formula & space group & case & functional & CBM depth below vacuum [eV] \\
\hline
strontium diiodide (SrI$_2$) & Pnma & (001)-oriented surface, 4.3 Å film & PBE0@PBE & 2.25 \\
ordered In$_{0.5}$Ga$_{0.25}$Al$_{0.25}$P & No. 8 & (010) face, 10.0 Å film & r2SCAN+D4 & 4.21 \\
silicon(IV) oxide (SiO$_2$) & - & (110) film, about 12 Å thick & DFT (PBEsol) & 3.93 \\
Hf$_3$S$_5$Se & Cm & sheet, 2 layers & r2SCAN+D3(BJ) & 5.06 \\